LDA run on Ta2O5 (space group Cmmm), +1.5% shear strain between [010] and [100] finished: average nearest-neighbour interatomic distance = 1.924 Å, minimum first-shell coordination distance d_min of O = 1.895 Å, maximum first-shell bond length around oxygen = 2.178 Å
PBEsol run on K2VNbO6 (space group P4/mmm), on the lattice of K2TaNbO6 finished: average nearest-neighbour interatomic distance = 2.124 Å, average V-site bond length (6 nearest neighbors) = 1.970 Å
r2SCAN run on TaNb5C2N4 (space group C2/m), +1.6% biaxial strain in the (010) plane, other dimensions held finished: average nearest-neighbour interatomic distance = 2.204 Å, minimum first-shell coordination distance d_min of C = 2.183 Å, maximum first-shell bond length around carbon = 2.201 Å
PBEsol run on SnGe2Se3 (space group Cm), +4.5% shear strain between [001] and [010] finished: average nearest-neighbour interatomic distance = 2.671 Å, minimum first-shell coordination distance d_min of Ge = 2.623 Å, maximum first-shell bond length around germanium = 3.159 Å